First-principles data

revPBE0 predicts that Mg₃BN₃ in P4/mmm, #123 (+2% isotropic strain within the (001) plane) has a calculated Eg of 1.8 eV.